First-principles data

c-In<sub>2</sub>O<sub>3</sub>, Mn<sub>In</sub> center, charge 0, spin 2, on the In site with 6 O at a mean 2.19 Å, about C2 symmetry, nucleus: In with 6 O at 2.16 to 2.24 Å, 3.75 Å from the atom with the most spin, mean of 2 alike by PBEsol on HSE06 geometries (remark: the isotropic part lacks core polarization) => isotropic ¹¹⁵In hyperfine coupling a 18.4 MHz, axial ¹¹⁵In hyperfine coupling b (A∥ = a + 2b) 0.62 MHz
InGaZnO4 in P2/m, Li on Zn's site, Ga and Zn ordered in rows, charge 0, spin 1/2, about C1 symmetry, nucleus: In with 6 O at 2.14 to 2.26 Å, 3.11 Å from the atom with the most spin by r2SCAN on HSE06 geometries (remark: the isotropic part lacks core polarization) => isotropic ¹¹⁵In hyperfine coupling a -15.2 MHz, axial ¹¹⁵In hyperfine coupling b (A∥ = a + 2b) -0.43 MHz